Zr5Pt3 (space group P-4m2, no. 115); SevenNet-0 (machine-learned potential); E_form: -0.64 eV per atom
LaNiSi2 (space group R-3m, no. 166); r2SCAN; E_form: -0.80 eV per atom
Hf2Au2In (space group P42/mnm); r2SCAN; E_form: -0.52 eV per atom
Ni5Zn2As (space group I4/mmm, no. 139); PBEsol; E_form: -0.22 eV per atom
Ag2RhBr6 (space group P-31m); MACE-MPA-0 (machine-learned potential) (remark: doubtful: it includes the strain energy of another functional's geometry); E_form: -0.51 eV per atom
Hf3Ti2W (space group Cmmm); r2SCAN-L; E_form: 0.11 eV per atom
ordered CdSn0.75Ge0.25As2 (space group I-4m2, no. 119); WC (remark: doubtful: it includes the strain energy of another functional's geometry); E_form: -0.02 eV per atom
Ca2YAu2AgIn3 (space group Amm2); HSE06 (remark: doubtful: it includes the strain energy of another functional's geometry); E_form: -0.64 eV per atom